SevenNet-0 (machine-learned potential) run on Cu3IrTa4 (Pmmm, orthorhombic), +2.25% uniaxial deformation along [010] finished: elastic strain energy = 1.435 meV atom⁻¹, uniaxial stress (tension positive) = 1.401 GPa
r²SCAN run on Cu2BaSiSe4 (I222, orthorhombic), +0.8% uniaxial deformation along [100] finished: elastic strain energy = 0.328 meV atom⁻¹, uniaxial stress (tension positive) = 0.548 GPa
r2SCAN+rVV10 run on C4Cl3CoO4Si (R3, rhombohedral), -0.75% uniaxial deformation along [11-20] finished: elastic strain energy = 0.019 meV atom⁻¹, uniaxial stress (tension positive) = -0.040 GPa
PET-OMat-S (machine-learned potential) run on IrFeV4Ta2 (Pm, monoclinic), +1% uniaxial deformation along [010] finished: elastic strain energy = 1.339 meV atom⁻¹, uniaxial stress (tension positive) = 2.973 GPa
r²SCAN run on Zn3Hg2S4Te (Imm2), +0.8% biaxial strain in the (001) plane finished: elastic strain energy = 0.582 meV atom⁻¹, avg. in-plane stress (+ = tension) = 0.516 GPa
r2SCAN+rVV10 run on Ge2Ga2Te5 (P-3m1, trigonal), ε_biax = +1% in the (0001) plane (remark: doubtful) finished: elastic strain energy = 1.382 meV atom⁻¹
Stillinger-Weber (force field) run on ordered Cd0.4Zn0.6S0.4Te0.6 (R3m, rhombohedral), ε_biax = +1% in the (0001) plane finished: elastic strain energy = 1.915 meV atom⁻¹, avg. in-plane stress (+ = tension) = 1.114 GPa
r²SCAN run on B1 yttrium(III) nitride, +1% uniaxial deformation along [001] finished: elastic strain energy = 1.321 meV atom⁻¹, uniaxial stress (tension positive) = 2.831 GPa